Simulation summary

formula, space group, system, theory, remark, result
AgCuHgGeSe4, I-4, +1% biaxial strain in the (100) plane, LDA, -, strain energy 0.525 meV per atom; average in-plane stress (tensile positive) 0.367 GPa
Al1 Mn2 Si1, I4mm, -, HSE06, -, formation enthalpy 0.70 eV/atom
La1 S2 Sc1, P4/mmm, -, HISS, -, N(E) within ~0.2 eV of EF 0.511 states/eV per atom; average Fermi velocity 7.097 10⁵ m/s; Hill-averaged shear modulus GH 40.99 GPa; Hill Young's modulus EH 107.4 GPa; stiffness matrix element C11 146.8 GPa; stiffness matrix element C12 104.5 GPa
Mo3Ag, Immm, -, MACE-MPA-0 (machine-learned potential), -, formation enthalpy 0.45 eV/atom
Br2 Cl1 Sc1, P1, -, PET-OMat-S+D3(BJ) (machine-learned potential), -, lowest optical-branch frequency at the BZ center (negative for an imaginary mode) 54.56 1/cm
YbHgSn, P63mc, -, PBEsol, without LO-TO splitting, highest Γ-point phonon frequency 142 1/cm
hexagonal Mn3Ge, P63/mmc, biaxially strained by +1.6% in the (0001) plane, PBEsol, -, lowest optical-branch frequency at the BZ center (negative for an imaginary mode) 122.5 1/cm
Li1 N1 Se1 Sr2, P4/mmm, -, PBEsol on HSE06 bands + SOC, -, "orientation-averaged electron mobility at 300 K 116.5 cm2/V·s; μn (⊥ c, T = 300 K) 125.3 cm2/V·s; μn (∥ c, T = 300 K) 98.80 cm2/V·s"
Ag1 Co1 Sn4, P4/mmm, -, r2SCAN, -, N(E) within ~0.2 eV of EF 0.488 states/eV per atom
As1 Mg2 P1 Rb2, P4mm, -, PET-OMAD-S (machine-learned potential), -, lowest optical-branch frequency at the BZ center (negative for an imaginary mode) 70.28 1/cm
Mg1 Mo1 N2, P63/mmc, biaxially strained by +0.8% in the (11-20) plane, PET-OMat-S (machine-learned potential), without LO-TO splitting, highest Γ-point phonon frequency 735 1/cm
Ba3 In1 O5, I4/mcm, -, rev-vdW-DF2, -, N(E) within ~0.4 eV of EF 1.098 states/eV per atom